Computed values

Compound; Case; Functional; Remark; Result
charge-compensated Ni-doped tetragonal ZrO2 (P42/nmc) with Ni on 6.25% of cation sites and vacancies on 3.12% of O sites; σ = 0, single SQS configuration, Zr30Ni2O62; DFT (LDA); not checked against measurements; "shortest pseudocubic lattice parameter 5.019 Å; intermediate pseudocubic lattice constant 5.024 Å; long-axis lattice parameter of the pseudocubic cell 5.080 Å"
gas-phase reaction CH3N(CH3)CHCH2 → CH3NCHCH2 + CH3; -; rev-vdW-DF2//PBE0-D3(BJ); -; molar enthalpy of reaction at 298 K 283.5 kJ/mol
F-doped β-Ga2O3 (C2/m, 2.78% of O sites substituted, 1.6×10²¹ cm⁻³); neutral dopant in a periodic supercell, site coordinated by 3 Ga (1 tetrahedral), undoped r2SCAN lattice parameters, C_s site symmetry, without SOC; HSE06 on r2SCAN geometries; "this method missed its lab check; another form is close in energy, and other methods may prefer it"; "Fermi energy measured from the top of the valence band 5.323 eV; upward shift of the absorption onset energy 1.198 eV; electron conductivity effective mass 0.453 m0; ħω_p 2.20 eV"
Ti(GeH3)Cl2⁺ (rearranged) + Cl + 2e⁻ channel in the electron ionization of gas-phase Ti(GeH3)Cl3; -; PBE0-D3(BJ)//ωB97X-D3(BJ); "not checked against measurements; a ground state's spin is unsure"; 0 K thermochemical limit for the reaction 12.01 eV
beta-Si3N4 (0001) with 6.0 OH and 6.0 NH groups per nm²; reaction O-H* + Hf(NO3)4 → O-Hf(NO3)3* + HNO3, surface cell area 1.50 nm²; rev-vdW-DF2//r2SCAN+rVV10; "r2SCAN+rVV10 missed its lab check on barriers; includes a surface proton's move; the slab has a lower form"; surface reaction barrier starting from the adsorbed state 1.03 eV
amorphous InGaO_x (In/Ga = 3/1); "O atom (bonded to 3 In and 1 Ga; 2.79 Å from the defect) at an O vacancy holding one H (charge +1; as H on metal; the missing O was bonded to 4 In; nearest metals In at 2.1 Å, In at 2.2 Å, In at 2.3 Å, In at 3.0 Å and Ga at 3.3 Å)"; LAK on r2SCAN geometries; "such values missed their lab check; a learned potential made the glass"; ¹⁷O QCC (C_Q) 2.83 MHz
bare, unpassivated NiSi(010) (space group No. 62, Pnma setting, b shortest); "Ge atom (in Cl2Ge; bonded to 2 Cl, and to Ni of the surface) of reacted GeCl4 (split into Cl3Ge (on Ni and Si) and Cl (on Si)), adsorbed at a surface density of 0.89 × 10¹⁴ per cm²"; PBEsol ΔSCF on r2SCAN+rVV10 geometries; "its lab check passed, but had no case like this; the thin slab distorts; the surface is metastable, as it has a lower form; a 3p hole stands in for the 3d one; other products may be lower"; binding energy of the Ge 3d5/2 photoemission line (zero at the Fermi level, calibrated using one measured line) 30.42 eV
Cl loss from SiCl3N(C(CH3)(NCH3))(CH3)* to give SiCl2N(C(CH3)(NCH3))(CH3)* + Cl* on the Ru/Si-terminated (110) facet of RuSi (CsCl prototype); -; optB88-vdW//rev-vdW-DF2; the same calculation in rev-vdW-DF2 missed its lab check; transition-state level on the energy profile, with the gas-phase reactant as zero -0.06 eV